First-principles data

SevenNet-l3i5 (machine-learned potential) run on SrAl2HfO6 (space group R32, #155) finished: volume = 10.4 Å³ per atom
r²SCAN run on BaYCu2Ga2 (space group P-3m1, #164) finished: volume = 22.8 Å³ per atom
HSE06 run on BeCdHgTe3 (space group Cm, #8) finished: volume = 30.4 Å³ per atom
HSE06 run on Lu8O8H7F (space group R3m, #160) finished: volume = 11.9 Å³ per atom
HSE06 run on CuAu-type CuInS2, +1% uniaxial deformation along [110] finished: mean transverse strain = -0.443 %
N12 run on HfZrSe2Te2 (space group P-3m1, #164), -1% biaxial strain parallel to (0001) finished: density of states within about 0.4 eV of the Fermi level = 0.270 states/eV per atom
MS-PBEl run on W2Mo2Ni (space group P1, #1), +1.5% biaxial strain parallel to (001) finished: computed band gap = 0.00 eV
r²SCAN run on In3GaN3Sb (space group Amm2) finished: bulk modulus = 90 GPa
optB88-vdW run on CsRbCdFeH6 (space group P3m1, #156) finished: computed smallest direct gap = 1.480 eV
GGA-PBEsol run on BaLa2CdS5 (space group I4/mcm) finished: volume = 24.5 Å³ per atom
optB88-vdW run on Ba2LiAg3Sn4 (space group P-4m2) (remark: doubtful: it includes the strain energy of another functional's geometry) finished: energy of formation = -0.44 eV per atom
r²SCAN run on Mg2Y3 (space group P4/mmm), at 6 GPa finished: volume = 25.7 Å³ per atom
GGA-PBEsol run on Ce2CuO4 (space group I4/mmm, #139) finished: density of states within about 0.2 eV of the Fermi level = 1.340 states/eV per atom, spin polarisation near the Fermi level = 80.90 %, largest spin moment on one atom = 0.568 μB
MACE-MPA-0 (machine-learned potential) run on HfZr2S6 (space group P-3m1, #164) finished: elastic constant C44 = 28.64 GPa, Poisson's ratio (Hill average) = 0.219, longitudinal speed of sound in a polycrystal = 5.409 km/s, transverse speed of sound in a polycrystal = 3.245 km/s, elastic Debye temperature = 404.6 K
HSE06 run on Fe3Al (space group Fm-3m), +1.5% uniaxial strain along [110] finished: computed band gap = 0.00 eV [experiment: unstrained Fe3Al (Fm-3m): band gap = 0 eV (metallic, no gap)]
r2SCAN+rVV10 run on LaCrCl2F4 (space group I4/mmm, #139), AFM stacking of FM (001) layers finished: volume = 22.7 Å³ per atom
HSE06 run on Ag3Ni2F7 (space group I4/mmm), at 16 GPa finished: computed band gap = 2.87 eV
LDA run on BeCu2SiSe4 (space group Pmm2, #25) (remark: doubtful: the gap is so narrow that the bands may be crossed or inverted) finished: computed band gap = 0.04 eV
HSE06 run on WC-type ZrSe finished: volume = 19.7 Å³ per atom
HSE06@PBE run on InAl3As2P2 (space group Pm, #6) finished: computed smallest direct gap = 2.200 eV
GGA-PBEsol run on ordered Hf0.2Zr0.8Zn (space group P4/mmm, #123) finished: lowest optical phonon at the zone centre (negative if imaginary) = 58.60 cm⁻¹
PET-MAD-S 1.6 (machine-learned potential) run on Ti7Sb (space group I4/mmm, #139) finished: elastic constant C44 = 65.84 GPa, Poisson's ratio (Hill average) = 0.341
MACE-MPA-0 (machine-learned potential) run on NbW2AgAl5 (space group C2), -0.5% biaxial strain in the (100) plane finished: energy relative to the unstrained cell = -0.119 meV/atom, mean in-plane stress, positive in tension = -0.111 GPa
r²SCAN run on MoFe3B4 (space group Cc, #9) finished: density of states within about 0.4 eV of the Fermi level = 0.516 states/eV per atom, spin polarisation near the Fermi level = -31.61 %, largest spin moment on one atom = 2.421 μB, energy relative to the Pm order = 43.82 meV/atom